Computed values

According to r2SCAN with HSE06 band edges, the point defect V_H in kieserite (MgSO4·H2O) (in the growth that favours it most) (remark: further charges may be stable) has a defect formation energy at the valence band maximum (q = 0) of 2.16 eV and a defect formation energy at the valence band maximum (q = -1) of 3.97 eV.

At the r2SCAN+rVV10 with HSE06 band edges level, F on Se's site in YSc2In3Se6 (C2/m) (site 4i at 0.28 0 0.8, in the growth that favours it most) shows a defect formation energy at the valence band maximum (q = +1) of 1.26 eV and a defect formation energy at the valence band maximum (q = 0) of 1.98 eV.